First-principles data

Task: estimate the DFT-r2SCAN result for a dilute Sn solute in Mn3FeSi4 (space group R3).
Answer: solution energy of Sn on the Si site 2.04 eV, E_sol(Sn_Si) at the solubility limit 2.04 eV and misfit volume of substitutional tin on the silicon sublattice 10.7 Å³